First-principles data

W2TeSeS2 [Cm] / r2SCAN+rVV10 / formation energy: -0.61 eV atom⁻¹
Cu4HfSc [P4/mmm] / PBEsol / magnetization M: 0.00 μB/atom
AuSiAs [R3m] / HSE06+D3 / theoretical lowest direct bandgap: 1.82 eV / theoretical fundamental gap including spin–orbit effects: 0.87 eV / D_calc: 7.66 g/cm³ / decomposition energy ΔEd (compound minus competing phases): 102 meV per atom
BeMgGe2As4 [I-4] / r2SCAN / atomic volume: 22.2 Å³/atom
ZnIr3Gd2 (0001) [R-3m] / r2SCAN / γ_surf: 1.70 J/m2
Sc6SiN4 [I4/mmm] / PBEsol / modulus of rigidity: 86 GPa / Young's modulus E: 218 GPa
vacancy-ordered double perovskite cesium hexaiodotellurate(IV) / r2SCAN+rVV10 / magnetization M: 0.00 μB/atom
BaCaSn6 [P4/mmm] / LDA / magnetization M: 0.00 μB/atom
barium hafnium sulfide (10-11) [P6_3/mmc] / r2SCAN / γ_surf: 0.62 J/m2
bismuth arsenide [Pnma] / r2SCAN / D_calc: 8.11 g/cm³ / decomposition energy ΔEd (compound minus competing phases): 38 meV per atom / cohesive energy (E_coh): 2.57 eV atom⁻¹
MgRh2TiO6 [Pc] / r2SCAN+U, quasi-harmonic to first order / orientation-averaged CLTE at room temperature calculated with r²SCAN+U: 5.9 ppm/K / r²SCAN+U average coefficient of linear thermal expansion between 300 and 1000 K: 7.6 ppm/K / Grüneisen γ (r²SCAN+U, 300 K): 1.23 / isochoric thermal pressure coefficient γV at room temperature from r2SCAN with a Hubbard U correction: 3.71 MPa/K
NaKS [Pnma] / r2SCAN / atomic volume: 24.9 Å³/atom
ordered Cd0.25Zn0.75Se [P6_3mc] / r2SCAN+rVV10 / formation energy: -0.79 eV atom⁻¹
AuPt2Sc3SiSb2 [Imm2] / r2SCAN / magnetization M: 0.00 μB/atom
Ir8MgSc4Lu3 [Pm-3m] / r2SCAN / compression modulus: 169 GPa
Al2MgSiP4 [Pmn2_1], temperature: 300, grain: 20, mass of: Al, mass: 89.0 / Boltzmann equation in the hybrid HSE06, with Al's mass set to 89 / mean LTC at room temperature and 20 nm grain size from BTE calculations with the HSE06 hybrid functional after changing one element's atomic mass: 3.46 W m⁻¹ K⁻¹
ScCuBaTe3 [Cmcm], temperature: 600, bands: hse06, carriers: holes, doping: 19 / phonons at Γ and the response to a field (r2SCAN) / static dielectric constant εs (AMSET input): 20.2 / effective PO phonon energy ħω_PO: 20 meV
ordered Mg0.25Cd0.75Te2 [R-3], temperature: 900, bands: hse06, carriers: electrons, doping: 19 / perturbation theory (r2SCAN) / ion-clamped dielectric constant passed to AMSET: 11.6
CdZnS2 [Pna21], (100) surface / r2SCAN+rVV10 / γ_surf: 0.58 J/m2
AlLiK4O4 [Pbca], temperature: 300 / Boltzmann equation in r2SCAN / average frequency-normalised phonon linewidth at room temperature (Boltzmann transport, r2SCAN): 10.00 %
IrNb6Si [F4_132] / r2SCAN / compression modulus: 211 GPa
Lu2Hf2O7 [C2/m] / r2SCAN / formation energy: -3.72 eV atom⁻¹
Hf2PrF11 [Ibam] / HSE06 (remark: 4f levels left out) / theoretical Eg: 8.92 eV
SbS2 [Fd-3m] / r2SCAN+rVV10, from the Fermi surface / average Drude plasma frequency: 3.40 eV